Computed values

Compound & Space group & System & expt. & Functional & Remark & Surface energy [J/m2] \\
\hline
orthorhombic Hf$_2$Al$_3$ & Fdd2 & (100) surface, 9.5 Å thick & - & PET-OMAD-S (machine-learned potential) & - & 1.85 \\
orthorhombic Ru$_3$Pt & Imm2 & (100) surface, 8.1 Å thick & - & GGA-PBE & doubtful: it includes the strain energy of another functional's geometry & 2.96 \\
trigonal Ni$_2$In$_3$ & P$\bar{3}$m1 & (0001) surface, 21.1 Å thick & - & WC & doubtful: it includes the strain energy of another functional's geometry & 1.20 \\
Cd & I4/mmm & (001) surface, 10.1 Å film & Cd (phase not stated): mean surface energy 0.67 J/m² (573 K) & PET-OMAD-S (machine-learned potential) & - & 0.89 \\
tetragonal ordered Ge$_{0.5}$Si$_{0.5}$O$_2$ & P$\bar{4}$2$_1$m & (100) surface, 6.5 Å thick & - & rigid-ion Morse (force field) & - & 1.90 \\
TiMo3CN & Imm2 & (010) surface, 6.4 Å film & - & GGA-PBE & doubtful: it includes the strain energy of another functional's geometry & 2.02 \\
orthorhombic WMo$_2$Si$_6$ & C222 & (001) surface, 6.6 Å thick & - & GGA-PBE & - & 1.99 \\
1T-PdTe$_2$ & - & (10$\bar{1}$0) surface, 14.2 Å thick & - & rev-vdW-DF2 & doubtful: it includes the strain energy of another functional's geometry & 0.65 \\